First-principles data

Q: What does PBEsol give for the (10-11) surface of Fe2Ni3 (R-3m) (6.4 Å film)?
A: The surface energy γ is 2.8 J/m².

Q: What does PBEsol give for a (110)-oriented pyrite-type PdSe2 surface (film 6.7 angstroms in thickness)?
A: The average nearest-neighbor distance ⟨dNN⟩ is 2.409 angstrom, the vertical distance between the film's topmost and bottommost nuclei is 6.282 angstrom and the separation of the closest pair of atoms is 2.365 angstrom.